Calculated properties

With rev-vdW-DF2, we obtain for RhCl2* on Al/Rh-terminated RhAl(110) precovered with 7.9 CH/nm² (A = 1.01 nm²) (remark: the surface itself rearranges; the search may have missed a lower arrangement of the layer) a shortest bond from adsorbate Rh to surface Al of 2.42 Å, a shortest bond from adsorbate Rh to surface Rh of 2.75 Å, a shortest bond from adsorbate Cl to surface Al of 2.29 Å and a longest Rh-Cl bond length within the adsorbate of 2.45 Å.